First-principles data

monoclinic SrCuNiF<sub>6</sub> [C2] / r2SCAN+U / effective hole mass 5° away from the [10−1] direction 17 m0
tetragonal CsAgMnSe<sub>2</sub> [I-4m2] / r2SCAN+rVV10 / ab-plane hole mass 1.1 m0 / hole mass parallel to the c-axis 16 m0
α-Nd<sub>2</sub>S<sub>3</sub> / r2SCAN / a-axis hole effective mass 0.71 m0 / hole mass parallel to the c-axis 0.78 m0 / hole effective mass along b 1.3 m0
trigonal LiCoRuF<sub>6</sub> [P-31c] / r2SCAN+U / ab-plane hole mass 15 m0
BaNiUSe3 [Cmcm] / r2SCAN+rVV10 / a-axis hole effective mass 1.4 m0 / hole effective mass along b 1.9 m0 / hole mass parallel to the c-axis 2.6 m0
monoclinic Y<sub>2</sub>MnPdO<sub>6</sub> [P2<sub>1</sub>/c] / r2SCAN+U / hole mass parallel to the c-axis 0.63 m0 / hole effective mass along b 1.1 m0 / effective hole mass m<sub>h</sub> along the reciprocal axis a* 1.5 m0
Rb6AuH3Cl2 [C2/m] / r2SCAN+rVV10 / hole effective mass along b 2.9 m0 / hole effective mass m<sub>h</sub>* at 3° from the (100) normal 6.5 m0 / valence-band hole effective mass at an angle of 3° to c 20 m0
monoclinic ordered NaTa<sub>0.5</sub>Nb<sub>0.5</sub>N<sub>2</sub> [P2/m] / r2SCAN / a-axis hole effective mass 0.28 m0 / hole effective mass along b 0.28 m0 / hole effective mass perpendicular to the ab plane 16 m0
monoclinic La<sub>4</sub>TiO<sub>4</sub>Se<sub>4</sub> [C2/m] / r2SCAN / hole effective mass m<sub>h</sub>* at 8° from the (100) normal 0.61 m0 / hole effective mass along b 5.5 m0 / valence-band hole effective mass at an angle of 8° to c 5.7 m0
C10H18O4 [P-1] / r2SCAN+rVV10 / m*<sub>h</sub> (∥ [1−10]) 14 m0
monoclinic LiPb<sub>2</sub>BrCl<sub>4</sub> [C2/m] / r2SCAN+rVV10 / effective hole mass 18° away from the [101] direction 0.86 m0 / hole effective mass along b 1.0 m0 / effective hole mass 4° away from the [10−1] direction 1.7 m0
tetragonal KMg<sub>4</sub>Bi<sub>3</sub> [P4/mmm] / r2SCAN+rVV10 / ab-plane hole mass 1.1 m0 / hole mass parallel to the c-axis 0.16 m0
rhombohedral PbMgFe<sub>2</sub>O<sub>6</sub> [R3] / r2SCAN+U / ab-plane hole mass 2.1 m0 / hole mass parallel to the c-axis 3.1 m0
trigonal Ba<sub>3</sub>ZnGe<sub>2</sub>O<sub>8</sub> [P-3m1] / r2SCAN / ab-plane hole mass 4.3 m0 / hole mass parallel to the c-axis 2.6 m0
triclinic C<sub>7</sub>H<sub>13</sub>ClN<sub>2</sub>O [P-1] / r2SCAN+rVV10 / hole effective mass m<sub>h</sub>* at 7° from [010] 3.4 m0 / hole effective mass m<sub>h</sub>* at 7° from the (100) normal 9.2 m0
trigonal BaPdTeO<sub>6</sub> [P312] / r2SCAN / ab-plane hole mass 4.2 m0 / hole mass parallel to the c-axis 5.1 m0